Compound; System; Theory; Remark; Shortest interfacial C-Zr bond, adsorbate C to substrate Zr [angstrom]; Shortest interfacial H-Zr bond, adsorbate H to substrate Zr [angstrom]; Shortest interfacial Zn-O bond, adsorbate Zn to substrate O [angstrom]; Largest change in Zn-C bond length on adsorption [angstrom]; Largest change in C-H bond length on adsorption [angstrom]
ZnEt2 adsorbed on bare monoclinic ZrO2(001); not dissociated, surface concentration 0.93E14 cm-2; r²SCAN+rVV10; the surface is metastable, as it has a lower form; 2.54; 2.34; 2.05; 0.175; 0.024